{"compound": "c-BN", "system": "C–Mg complex (C(N)–Mg(B)), charge +1, spin 1/2, about C1 symmetry, nucleus: N with 3 B at 1.52 to 1.53 Å and 1 Mg at 1.93 Å, with the most spin", "method": "HSE06 hybrid DFT", "remark": "probably depends on the cell's size", "¹⁴N A-tensor eigenvalue of smallest magnitude [MHz]": -5.68, "¹⁴N HFC principal value Aii (second largest in magnitude) [MHz]": -5.68, "largest-magnitude principal value of the ¹⁴N hyperfine tensor [MHz]": 59.3, "core-polarization contribution to the ¹⁴N isotropic hyperfine coupling constant [MHz]": -21.7}
{"compound": "w-AlN", "system": "Ca–Y complex (Ca(Al)–Y(Al)), charge +1, spin 1, about Cs symmetry, nucleus: N with 4 Al at 1.86 to 1.90 Å, 2.79 Å from the atom with the most spin, mean of 2 alike", "method": "HSE06 hybrid DFT", "¹⁴N A-tensor eigenvalue of smallest magnitude [MHz]": 0.24, "¹⁴N HFC principal value Aii (second largest in magnitude) [MHz]": 0.26, "largest-magnitude principal value of the ¹⁴N hyperfine tensor [MHz]": 5.22, "core-polarization contribution to the ¹⁴N isotropic hyperfine coupling constant [MHz]": -1.57}
{"compound": "wurtzite GaN", "space_group": "P63mc", "system": "Re substituting for Ga, charge +3, spin 1/2, about Cs symmetry, nucleus: N with 1 Re at 1.86 Å and 3 Ga at 2.06 to 2.14 Å, 1.86 Å from the atom with the most spin", "method": "HSE06 hybrid DFT", "¹⁴N A-tensor eigenvalue of smallest magnitude [MHz]": 3.98, "¹⁴N HFC principal value Aii (second largest in magnitude) [MHz]": -4.03, "largest-magnitude principal value of the ¹⁴N hyperfine tensor [MHz]": -4.99, "core-polarization contribution to the ¹⁴N isotropic hyperfine coupling constant [MHz]": -1.17}
{"compound": "β-Si3N4", "space_group": "P63/m", "system": "Mg on Si's site next to P on Si's site, charge 0, spin 1/2, about C1 symmetry, nucleus: N with 3 Si at 1.73 to 1.75 Å, 2.75 Å from the atom with the most spin", "method": "HSE06 hybrid DFT", "¹⁴N A-tensor eigenvalue of smallest magnitude [MHz]": 1.05, "¹⁴N HFC principal value Aii (second largest in magnitude) [MHz]": 1.08, "largest-magnitude principal value of the ¹⁴N hyperfine tensor [MHz]": 6.21, "core-polarization contribution to the ¹⁴N isotropic hyperfine coupling constant [MHz]": -1.50}
{"compound": "HfSiO4", "space_group": "I41/amd", "system": "N–N complex (N(O)–N(O)), charge -1, spin 1/2, about C1 symmetry, nucleus: N with 1 Si at 1.65 Å and 2 Hf at 2.03 to 2.19 Å, part of the defect, 2.74 Å from the atom with the most spin", "method": "HSE06 hybrid DFT", "remark": "this charge is never the stable one", "¹⁴N A-tensor eigenvalue of smallest magnitude [MHz]": 3.92, "¹⁴N HFC principal value Aii (second largest in magnitude) [MHz]": 4.32, "largest-magnitude principal value of the ¹⁴N hyperfine tensor [MHz]": 27.1, "core-polarization contribution to the ¹⁴N isotropic hyperfine coupling constant [MHz]": -7.54}
{"compound": "cubic Y2O3", "space_group": "Ia-3", "system": "Hf–N complex (Hf(Y)–N(O)), charge -1, spin 1/2, on the Y site with 6 O at a mean 2.28 Å, about C1 symmetry, nucleus: N with 1 Hf at 2.03 Å and 3 Y at 2.31 to 2.34 Å, part of the defect, 5.4 Å from the atom with the most spin", "method": "HSE06 hybrid DFT", "¹⁴N A-tensor eigenvalue of smallest magnitude [MHz]": 0.12, "¹⁴N HFC principal value Aii (second largest in magnitude) [MHz]": 0.14, "largest-magnitude principal value of the ¹⁴N hyperfine tensor [MHz]": 0.22, "core-polarization contribution to the ¹⁴N isotropic hyperfine coupling constant [MHz]": 0.02}
{"compound": "polar orthorhombic HfO2", "space_group": "Pca21", "system": "N–N complex (N(O)–N(O)), charge -1, spin 1/2, on the O site with 3 Hf at a mean 2.10 Å and the O site with 4 Hf at a mean 2.18 Å, about C1 symmetry, nucleus: N with 4 Hf at 2.08 to 2.17 Å, part of the defect, 2.77 Å from the atom with the most spin", "method": "HSE06 hybrid DFT", "remark": "this charge is never the stable one; the electron may be partly the host's own", "¹⁴N A-tensor eigenvalue of smallest magnitude [MHz]": 5.21, "¹⁴N HFC principal value Aii (second largest in magnitude) [MHz]": 5.23, "largest-magnitude principal value of the ¹⁴N hyperfine tensor [MHz]": 15.5, "core-polarization contribution to the ¹⁴N isotropic hyperfine coupling constant [MHz]": -3.22}
{"compound": "m-ZrO2", "system": "F–N complex (F(O)–N(O)), charge +1, spin 1/2, on the O site with 3 Zr at a mean 2.09 Å and the O site with 3 Zr at a mean 2.09 Å, about C1 symmetry, nucleus: N with 3 Zr at 2.13 to 2.20 Å, part of the defect and with the most spin", "method": "HSE06 hybrid DFT", "remark": "this charge is never the stable one", "¹⁴N A-tensor eigenvalue of smallest magnitude [MHz]": -19.3, "¹⁴N HFC principal value Aii (second largest in magnitude) [MHz]": -19.9, "largest-magnitude principal value of the ¹⁴N hyperfine tensor [MHz]": 89.3, "core-polarization contribution to the ¹⁴N isotropic hyperfine coupling constant [MHz]": -36.9}